| Crystal | Symmetry | System | Method | Remark | Result |
|---|---|---|---|---|---|
| InAlN2 | - | (010) film, about 12 Å thick (on the ordered crystal's own axes), with Y for the outermost In | HSE06@PBE | - | calculated band gap 1.90 eV |
| Ag<sub>3</sub>Ga | R-3m, #166 | - | DFT-r2SCAN | - | lattice constant a 5.774 Å; lattice constant c 7.034 Å; density 9.647 g/cm³; mean distance to the nearest neighbour 2.877 Å; mean distance from Ga to its 12 nearest neighbours 2.882 Å |
| CuO<sub>2</sub>Sn | P4mm, #99 | indium dopant on a copper site, 1 in every 8 substituted | DFT (LDA) | doubtful: it includes the strain energy of another functional's geometry | substitution energy -1.97 eV |
| chromium(III) oxychloride | Pmmn, #59 | atomically thin sheet, 1 monolayer | DFT-HSE06 | - | electron affinity 4.23 eV |